Crystal & System & Functional & Remark & Initial-state contribution to the O 1s binding energy shift from the average over O atoms in the defect-free film [eV] & Defect-induced initial-state shift in the O 1s binding energy of the same atom [eV] \\
\hline
amorphous In-Ga-Zn oxide (In:Ga:Zn = 10:1:1) & O atom (neighbours Zn at 1.94 Å (which has 4 O), In at 2.15 Å (4 O), In at 2.21 Å (5 O), In at 2.30 Å (5 O); 2.46 Å from the defect) at an O vacancy holding two H (charge 0; as two H on metals; the missing O was bonded to 3 In; nearest metals In at 1.7 Å, In at 2.3 Å, In at 2.3 Å, In at 3.1 Å and In at 3.6 Å) & DFT-r2SCAN & not checked against measurements; a learned potential made the glass; with the core hole its sign may differ & 0.41 & 0.35 \\
amorphous In-Ga-Zn oxide (In:Ga:Zn = 1:1:4) & O atom (bonded to 2 In and 1 Ga; 3.45 Å from the defect) at interstitial H (charge +1; as a hydroxyl; nearest metals Zn at 2.3 Å, Zn at 2.5 Å, Zn at 2.5 Å, In at 2.6 Å and Ga at 2.7 Å) & DFT-r2SCAN & not checked against measurements; a learned potential made the glass; without the cell's charged background, about 0.2 eV higher per unit of positive charge; with the core hole its sign may differ & -0.30 & 0.04 \\
amorphous InGaZnO4 of low density (5.53 g/cm³) & O atom (bonded to 1 In, 2 Ga and 1 Zn; 3.34 Å from the defect) at interstitial H (charge +1; as a hydroxyl; nearest metals Ga at 2.3 Å, Zn at 2.6 Å, Zn at 2.7 Å, Ga at 2.9 Å and In at 3.1 Å) & DFT-r2SCAN & not checked against measurements; a learned potential made the glass; without the cell's charged background, about 0.2 eV higher per unit of positive charge; with the core hole its sign may differ & 0.23 & 0.04 \\
a-In-Ga-O (cation ratio In:Ga = 1:1) & O atom (bonded to 2 In and 1 Ga; 3.60 Å from the defect) at interstitial H (charge -1; as a hydroxyl; nearest metals Ga at 2.4 Å, In at 2.6 Å, Ga at 2.9 Å, Ga at 3.0 Å and Ga at 3.1 Å) & DFT-r2SCAN & not checked against measurements; a learned potential made the glass; metals trap two of the electrons, and in HSE06 such forms are almost never as stable as charge +1; includes a lasting rearrangement of the glass; without the cell's charged background, about 0.2 eV higher per unit of positive charge; with the core hole its sign may differ & -0.23 & -0.04 \\
amorphous mixed oxide of indium, gallium and zinc in the atomic proportions 5:1:6 & O atom (bonded to 1 Ga and 3 Zn; 3.86 Å from the defect) at interstitial H (charge +1; as a hydroxyl; nearest metals Zn at 2.5 Å, In at 2.5 Å, Ga at 2.6 Å, Zn at 2.7 Å and Zn at 3.0 Å) & DFT-r2SCAN & not checked against measurements; a learned potential made the glass; includes a lasting rearrangement of the glass; without the cell's charged background, about 0.2 eV higher per unit of positive charge; with the core hole its sign may differ & 0.11 & -0.04 \\
amorphous mixed oxide of indium, gallium and zinc in the atomic proportions 1:3:6 & O atom (bonded to 1 Ga and 2 Zn; to 1 In, 1 Ga and 2 Zn without the defect; 3.74 Å from the defect) at interstitial H (charge -1; as a hydroxyl; nearest metals Ga at 2.4 Å, Zn at 2.6 Å, In at 2.7 Å, In at 2.7 Å and Zn at 3.0 Å) & DFT-r2SCAN & not checked against measurements; a learned potential made the glass; metals trap two of the electrons, and in HSE06 such forms are almost never as stable as charge +1; without the cell's charged background, about 0.2 eV higher per unit of positive charge; with the core hole its sign may differ & -0.30 & -0.66 \\
amorphous Ga-Zn oxide (Ga:Zn = 2:1) & O atom (bonded to 3 Ga; 2.93 Å from the defect) at interstitial H (charge -1; as H on metal; nearest metals Ga at 1.6 Å, Zn at 1.8 Å, Ga at 2.9 Å, Ga at 3.2 Å and Zn at 3.2 Å) & DFT-r2SCAN & not checked against measurements; a learned potential made the glass; usually not the lowest form at this charge; includes a lasting rearrangement of the glass; without the cell's charged background, about 0.2 eV higher per unit of positive charge; with the core hole its sign may differ & 0.34 & -0.23 \\
amorphous In-Zn oxide (In:Zn = 2:1) & O atom (bonded to 4 In; 3.45 Å from the defect) at an O vacancy holding one H (charge -1; as H on metal; the missing O was bonded to 3 In; nearest metals In at 1.5 Å, In at 2.1 Å, In at 2.4 Å, Zn at 2.4 Å and In at 3.6 Å) & DFT-r2SCAN & not checked against measurements; a learned potential made the glass; it may ionize in a larger cell; metals trap two of the electrons, and in HSE06 such forms are almost never as stable as charge +1; includes a lasting rearrangement of the glass; without the cell's charged background, about 0.2 eV higher per unit of positive charge; with the core hole its sign may differ & 0.24 & 0.18 \\